Crystal & Case & Method & Remark & Result \\
\hline
clean Si(001)-2×1 & band of the symmetric Si-Cl stretch of Cl bonded to Si (mixed with the motion of the slab's own bonds; Si-Si stretch of Si bonded to two Cl and two Si; one mode per cell) at the reacting site after the step SiCl2(g) → SiCl2* (at the two atoms of one dimer (bare Si and bare Si)), 2.4 nm² cell & r²SCAN+rVV10 & the product may have lower forms & d_avg of the bonds involved in the stretching mode 2.046 Å; k_∥ (Cartesian, interatomic, along the bond) 15.1 eV/Å² \\
bare α-quartz SiO2(0001), closed by siloxane bridges & band of the Hf-O stretch of O bonded to Hf and Si (mixed with the Si-O stretch of O bonded to Hf and Si; one mode per cell) at the reacting site after the step Hf(NEtMe)4 → Hf(NEtMe)3* + NEtMe*, slab model with a cell area of 1.4 nm² & r²SCAN+rVV10 & the product may have lower forms & d_avg of the bonds involved in the stretching mode 1.940 Å; k_∥ (Cartesian, interatomic, along the bond) 21.2 eV/Å²; portion of the band attributable to the stated motion 34 % \\
hydroxylated (0001) surface of α-Al2O3 at a bridging OH coverage of 15.3 nm⁻² & band of the Mo-Cl stretch of Cl bonded to Mo (2 modes per cell) at the reacting site after the step O-H* + MoCl5 → O-MoCl4* + HCl, slab model with a cell area of 1.4 nm² & r²SCAN+rVV10 & the product may have lower forms & d_avg of the bonds involved in the stretching mode 2.336 Å; k_∥ (Cartesian, interatomic, along the bond) 9.6 eV/Å² \\
hydroxylated monoclinic HfO2(-111) with terminal and bridging OH densities of 2.3 and 2.3 nm⁻² respectively & band of the O-H stretch of OH bonded to Hf (one mode per cell) at the reacting site after the step Mo(CO)6 → Mo(CO)5* + CO, slab model with a cell area of 1.3 nm² & DFT (PBEsol) & the product may have lower forms & d_avg of the bonds involved in the stretching mode 0.973 Å \\
β-Si3N4(0001) with 6.0 NH2 and 6.0 NH per nm² & band of the symmetric N-H stretch of hydrogen-bonded NH2 bonded to Hf and Si (one mode per cell) at the reacting site before the step N-HfCl3* + NH3 → N-HfCl2(NH2)* + HCl (earlier: HfCl4 binds at N-H and loses Cl as HCl), 1.5 nm² cell & r²SCAN+rVV10 & - & d_avg of the bonds involved in the stretching mode 1.021 Å; k_∥ (Cartesian, interatomic, along the bond) 38.2 eV/Å²; d(H···Cl) 2.29 Å \\